Task: estimate the r2SCAN + harmonic transition-state theory result for a Si dangling bond (backed by three Si, a model of the Pb1 centre) near the interface of SiO2/Si(001) (model 2) (1.1 Å into the Si from interface 2, total charge +1, reaction: Si-H → H in one of that atom's back bonds) (remark: one path at one site in one model; only H's modes are counted; no tunnelling; the same calculation in HSE06 missed its lab check).
Answer: reverse H/D kinetic isotope effect at 125 °C 1.6 and reverse H/D kinetic isotope effect at 400 °C 1.5

Task: estimate the r2SCAN + harmonic transition-state theory result for an interfacial As dangling bond (two Ga and one As back-bond) in Al2O3 on As-terminated GaAs(001) (1.2 Å into the GaAs from interface 1, the upper As-terminated (001) face of GaAs against Al2O3, total charge 0, reaction: among the atoms of As• + HCl, a step that breaks Cl-H and forms As-H) (remark: one path at one site in one model; a more direct path may be much lower; only H's modes are counted; no tunnelling; not checked against measurements).
Answer: reverse H/D kinetic isotope effect at 125 °C 1.3 and reverse H/D kinetic isotope effect at 400 °C 1.4

Q: What does r2SCAN + harmonic transition-state theory give for oxygen vacancy near the a-La2O3/a-HfO2 interface (0.5 Å into the amorphous HfO2 from interface 1, total charge 0, reaction: the O vacancy + H2 → 2 H on its cations) (remark: one path at one site in one model; may include a change elsewhere in the stack; a lower spin state wasn't relaxed; only H's modes are counted; no tunnelling; not checked against measurements)?
A: The reverse H/D kinetic isotope effect at 125 °C is 1.0 and the reverse H/D kinetic isotope effect at 400 °C is 1.1.

Task: estimate the r2SCAN + harmonic transition-state theory result for an O vacancy near the interface of amorphous Al2O3 on amorphous SiO2 (5.2 Å into the amorphous Al2O3 from interface 1, total charge 0, reaction: among the atoms of the O vacancy + H2, a step that breaks Al-O, Al-H, Al-H, Al-O, Al-H and Al-O and forms Al-O, Al-O, Al-O and Al-H) (remark: one path at one site in one model; a more direct path may be much lower; more than one step, with one saddle converged; the products have a lower arrangement; the end differs between HSE06 and r2SCAN; only H's modes are counted, with one too many at the saddle; no tunnelling; not checked against measurements).
Answer: reverse H/D kinetic isotope effect at 125 °C 0.9 and reverse H/D kinetic isotope effect at 400 °C 1.0

Task: estimate the r2SCAN + harmonic transition-state theory result for dangling bond on a silicon atom with two Si and one O nearest neighbors, in the vicinity of the HfO2/Si(001) interface (0.4 Å into the Si from interface 1, the upper (001) face of Si against HfO2, total charge 0, reaction: Si-H + H′2 → Si-H′ + HH′) (remark: one path at one site in one model; the products have a lower arrangement; only H's modes are counted; no tunnelling; the same calculation in HSE06 missed its lab check).
Answer: reverse H/D kinetic isotope effect at 125 °C 2.4 and reverse H/D kinetic isotope effect at 400 °C 2.1